First-principles data

Task: estimate the RPBE//rev-vdW-DF2 result for SiCl3OCH(CH2N(CH3)2)(CH3) adsorbed on the mixed Ni/Si-terminated NiSi(111) surface (remark: the same calculation in rev-vdW-DF2 missed its lab check).
Answer: E_ads (negative if bound) 0.13 eV and formation energy (against CH4(g), NH3(g), H2O(g), SiH4(g), HCl(g) and H2(g)) 3.13 eV

Task: estimate the rev-vdW-DF2 result for the CN adsorbate on Mo(321).
Answer: shortest adsorbate-to-substrate C–Mo bond distance 2.06 Å, shortest adsorbate-to-substrate N–Mo bond distance 2.14 Å and r(C–N) within the adsorbate 1.32 Å